Calculated properties

Formula, Space group, Method, Interband ε2 averaged over 800–2500 nm
TiPd9Sn2, P4/mmm, DFT (r2SCAN), 48
Sc6RuRh, I4/mmm, DFT (r2SCAN), 38